Computed values

potassium dysprosium oxide KDyO2 (space group R-3m) by SevenNet-0 (machine-learned potential) → cell volume per atom 16.5 Å³/atom
H3CdSCl3 (space group Pm) by rev-vdW-DF2 → electron effective mass 0.24 mₑ
potassium cyanide (space group Cc), at 0.5 GPa by GGA-PBEsol → unit-cell edge length a 7.235 Å, cell length b 4.377 Å, c-axis lattice parameter 8.616 Å, ρ_calc 1.677 g/cc, mean NN distance 1.714 Å, shortest N–X distance (X in the first shell) 1.176 Å [experimental value: KCN (cubic, Fm-3m) at ambient pressure: density = 1.52 g/cm³ (298 K)]
ordered Ba0.5Sr0.5Se0.75Te0.25 (space group I4/mmm), at 4 GPa by HSE06 → unit-cell edge length a 6.421 Å, c-axis lattice parameter 12.70 Å, ρ_calc 5.165 g/cc, mean NN distance 3.141 Å, shortest Ba–X distance (X in the first shell) 3.175 Å, distance from Ba to its farthest first-shell neighbor 3.211 Å
ordered ZrTa1.5Nb0.5N (space group P4mm), -0.8% biaxial strain in the (001) plane by r²SCAN → cell volume per atom 15.3 Å³/atom
L10 TiRh, +1.5% uniaxial strain along [001] by rSCAN → mean Fermi speed 3.607 10⁵ m/s
Mn2HgS2Te (space group I-4m2) by PET-OMat-S (machine-learned potential) (remark: not the ground state; without LO-TO splitting) → highest Γ-point phonon frequency 262 cm-1
scandium iridium cobalt germanide ScIrCoGe (space group F-43m) by PBEsol+SOC → theoretical bandgap energy 0.00 eV
strontium selenide SrSe2 (space group Pnnm) by GGA-PBEsol → cell volume per atom 32.4 Å³/atom
AgBi2Sb (space group Pmmm) by MACE-MPA-0 (machine-learned potential) (remark: without LO-TO splitting) → highest Γ-point phonon frequency 80 cm-1
C7H8O2S (space group P-1) by GGA-PBEsol (remark: doubtful: it includes the strain energy of another functional's geometry) → formation energy per atom -0.23 eV/atom
ordered Mg0.25Cd0.75Te0.25Se0.75 (space group R3m) by HSE06 → formation energy per atom -0.85 eV/atom
intermetallic Fe3PdNi12 (space group P4/mmm) by PET-OMat-S (machine-learned potential) → formation energy per atom -0.06 eV/atom
tin platinum sulfide Sn3Pt2S10 (space group P-3m1) by rev-vdW-DF2 → cell volume per atom 21.0 Å³/atom
sulfur (space group P3_221), at 1 GPa by r2SCAN+D3(BJ) → electron effective mass 0.56 mₑ
intermetallic Pd2Al (space group Pnma) by EAM (force field) (remark: doubtful: it relaxed to a cell whose proportions differ from the given one's by over 8%) → cell volume per atom 15.3 Å³/atom
silver indium sulfide (space group P3m1) by PET-OMAD-S (machine-learned potential) → lowest zone-center optical phonon frequency (negative if imaginary) 26.37 cm-1
CH4N2Se (space group Pmc2_1) by HSE06+D3 → theoretical bandgap energy 4.03 eV
strontium chromium tantalum oxide Sr2CrTaO6 (space group P4/mcc) by PBEsol+SOC (remark: not the ground state) → total magnetic moment per atom 0.30 Bohr magnetons per atom
C12H12Br2Cl2AuN2 (space group P-1), +2.4% uniaxial strain along [100] by r2SCAN+rVV10 → density of states within about 0.4 eV of the Fermi energy 0.091 states/eV per atom, energy relative to the unstrained structure 0.232 meV per atom, uniaxial stress (tension positive) 0.234 GPa
In3AlGa2N3Sb3 (space group P31m) by GGA-PBEsol → lowest zone-center optical phonon frequency (negative if imaginary) 53.89 cm-1
Ag2SnSbSe4 (space group P2/m), -2.4% biaxial strain in the (001) plane by r²SCAN → theoretical bandgap energy 0.00 eV
titanium tantalum aluminum carbide Ti3TaAl2C2 (space group P-3m1) by vdW-DF2 → density of states within about 0.4 eV of the Fermi energy 0.401 states/eV per atom
CsSbTe2 (space group R3m), +3.6% shear strain between [0001] and [11-20] by GGA-PBEsol (remark: doubtful) → hole effective mass m_h* harmonically averaged over directions 1.318 mₑ